Simulation summary

r2SCAN+rVV10 gives SiH3Cl adsorbed on α-quartz SiO2(0001) with 9.7 geminal silanols per nm² (coverage 0.70 per nm², intact) a deformation energy of the surface of 0.01 eV, an E(adsorbate in adsorbed geometry) − E(relaxed free adsorbate) of 0.00 eV, an E_int between the deformed adsorbate and surface of -0.32 eV, an E_ads,nl (nonlocal dispersion part of the adsorption energy) of -0.17 eV, a ΔZPE_ads of 0.03 eV and a highest harmonic wavenumber of the adsorbate of 2266 cm^-1.